IGZO (InGaZnO₄) [P2/m, No. 10], point defect Oᵢ, Ga and Zn ordered in rows, charge +1, C1 but nearly Cs symmetry, local vibrational mode: the only one, mainly a stretch of O-O | RPBE at r2SCAN's lattice (remark: its lab check passed, but had no case like this) | harmonic vibrational wavenumber: 935 cm^-1